Simulation summary

Compound  Case  Method  Remark  per-cell infrared absorption intensity for light polarized normal to the surface [km/mol]
α-cristobalite SiO2(101) with a single-silanol density of 4.9 nm⁻²  band of the twist of CH2 bonded to two C (the higher in wavenumber of 2 such; one mode per cell) at the reacting site after the step O-H* + Ir(MeCp)(chd) → O-Ir(chd)* + MeCpH (chd = 1,3-cyclohexadiene), A_cell = 1.6 nm²  PBEsol  not checked against measurements; the product may have lower forms  0.2